| formula | symmetry | system | theory | remark | total energy with respect to the P1 configuration with 67% unlike-atom pairs [meV atom⁻¹] |
|---|---|---|---|---|---|
| CuAgAl₂S₃Te | P1 | P1 order with 50% unlike pairs | PET-OMat-S (machine-learned potential) | - | 45.19 |
| Zr₃S₂Te₂Se₂ | P1 | P1 order with 40% unlike pairs | DFT-LDA | doubtful: it includes the strain energy of another functional's geometry | -1.129 |
| Zn₅Te₂SSe₂ | P1 | P1 order with 39% unlike pairs | r2SCAN meta-GGA | - | 1.493 |
| BeCu₂SiTeSe₃ | Cm | - | PBEsol+D3 | doubtful: it includes the strain energy of another functional's geometry | 28.84 |
| Ag₂Al₂S₂TeSe | P1 | P1 order with 58% unlike pairs | DFT (PBEsol) | - | 62.28 |
| Ag2CdGeTe3S | P1 | P1 order with 50% unlike pairs | DFT-LDA | doubtful: it includes the strain energy of another functional's geometry | 6.074 |